DFT results

MACE-MPA-0+D3(BJ) (machine-learned potential) run on CdZn4S2Te3 (R3m, #160) finished: lowest q = 0 optical phonon frequency ν_opt (minus sign if imaginary) = 25.17 1/cm
DFT (LDA) run on InGeP (Cm, #8) finished: formation energy per atom = 0.20 eV atom⁻¹
DFT-PBEsol run on Sr3Ga2SnGe (Imm2) finished: V/N = 28.3 Å^3/atom
DFT (LDA) run on Ta-Ir-Rh-Ni compound TaIrRhNi (Pmmm, #47), at the lattice parameters of HfIrRhNi finished: net magnetic moment μ = 0.00 Bohr magnetons per atom
PET-OMat-S (machine-learned potential) run on In2Al3P2Sb3 (R3m) finished: formation energy per atom = -0.18 eV atom⁻¹
DFT (LDA) run on Y4Rh4PbSi3 (I4mm) finished: D(E) averaged from about 0.4 eV below to about 0.4 eV above E_F = 0.734 states/eV per atom
DFT-PBEsol run on Mo-Sn-Pb compound Mo2Sn3Pb (Fmm2, #42) finished: D(E) averaged from about 0.4 eV below to about 0.4 eV above E_F = 0.520 states/eV per atom, polycrystalline shear modulus in the Voigt-Reuss-Hill approximation = 78.61 GPa, Hill Young's modulus E_H = 194.8 GPa, highest Gamma-point phonon wavenumber of the calculated cell = 213.0 1/cm, mixing energy relative to MoSn2 and MoPb2 in the I4/mcm structure = 9.613 meV/atom, Poisson's ratio (Voigt–Reuss–Hill average) = 0.239
hybrid DFT (HSE06) run on Pd4Pt4Ag (I4/mmm) finished: V/N = 15.2 Å^3/atom
DFT-PBEsol run on cinnabar HgTe finished: calculated minimum direct band gap = 0.513 eV; vs expt.: HgTe (zincblende, F-43m): band gap = 0.0 eV (298 K, zero-gap, direct)
optB88-vdW run on HfTi4S4Se6 (P3m1, #156), ε_[1-100] = -1.2%, uniaxial finished: calculated VBM–CBM gap = 0.00 eV
hybrid DFT (HSE06) run on CrGa (P213) (remark: not the ground state; doubtful; without LO-TO splitting) finished: maximum zone-center phonon frequency (no LO-TO splitting) = 322 1/cm
DFT (r2SCAN) run on NaLiBaSnO4 (I-4, #82) finished: static k value = 9.9